Simulation summary

At the r²SCAN level, C18 Hf36 Sb1 Si17 in P-6m2 shows a volume per atom of 15.6 Å3/atom.
At the r²SCAN level, neutral V_La in As1 La1 Rh1 in I41md shows a net magnetic moment of the vacancy supercell relative to the pristine supercell of 0.00 μB.
According to r²SCAN, Bi1 Hg1 Ti6(221) surface in Pm-3 has a work function φ of 3.69 eV.
At the r²SCAN level, V3 W1 in Cmmm shows a ρ of 10.02 g/cm^3, an E_compound − E_competing phases of 22 meV atom⁻¹, a cohesive energy per atom of 5.52 eV per atom and a DOS at the Fermi level of 1.26 per eV per atom.
At the r2SCAN+rVV10 level, Bi16 Ca16 Mg7 Mo1 in P1 shows a ρ of 5.75 g/cm^3, an E_compound − E_competing phases of 61 meV atom⁻¹, a cohesive energy per atom of 3.19 eV per atom and a DOS at the Fermi level of 0.00 per eV per atom.
At the r²SCAN level, La2CuO4 in Cmce shows a computed band gap Eg of 0.00 eV.
According to r2SCAN+rVV10, Ba1 Pd3 S4 in Pm-3n has a volume per atom of 19.9 Å3/atom.
At the DD-RSH-CAM level, rocksalt magnesium oxide shows a computed bandgap difference (lowest direct − fundamental, DD-RSH-CAM) of 0.00 eV.